Within HSE, a pair made of strontium on the hafnium site and titanium on the hafnium site (Sr_Hf–Ti_Hf) in monoclinic hafnia in P21/c, no. 14 (remark: the host may rearrange around Sr_Hf–Ti_Hf(+1); a lower state of Sr_Hf–Ti_Hf(+1) may be missing; the host may rearrange around Sr_Hf(+2)) is found to have a binding energy (positive if they attract) (Fermi level at the host's own trapped hole's level) of 0.26 eV.